According to DFT (PBEsol), zirconium(IV) sulfide (No. 225) has a ΔEf of -1.36 eV/atom. Experimentally, ZrS2 (hexagonal, P-3m1) has a formation enthalpy of -577.4 kJ/mol (298 K).
At the PET-OMat-S (machine-learned potential) level, RuCo3Si8 (No. 12) shows a ΔEf of -0.39 eV/atom.